Task: estimate the HSE06 result for interstitial carbon near the 4H-SiC(11-20)/SiO<sub>2</sub> interface (0.7 Å from interface 2 on the a-SiO<sub>2</sub> side, q = +2: 1 C + 1 O neighbours, q = -2: 1 O + 2 Si neighbours) (remark: one site in one model; a metastable level; includes a wider rearrangement of the stack; this method missed its lab check).
Answer: vertical +1 → 0 trap level referenced to the VBM of 4H-SiC 1.50 eV, E(q = 0, geometry of q = +1) − E(q = 0, relaxed geometry) 1.16 eV, vertical 0 → +1 trap level referenced to the VBM of 4H-SiC -0.04 eV, E(q = +1, geometry of q = 0) − E(q = +1, relaxed geometry) 0.38 eV and mass-weighted displacement ΔQ between charge states +1 and 0 1.7 amu^½ Å